formula; space group; method; remark; result
Ga3La2Ca; P4/mmm; HISS; -; volume per atom 26.1 A^3/atom
Hf3MgP4; Pm-3m; HSE06 hybrid DFT; -; D(E) averaged from about 0.2 eV below to about 0.2 eV above EF 0.236 states/eV per atom
In2HfY; P4/mmm; DFT-LDA; -; volume per atom 22.3 A^3/atom
AuAg3Te2; R32; DFT (PBEsol); without LO-TO splitting; maximum zone-center phonon frequency (no LO-TO splitting) 199 1/cm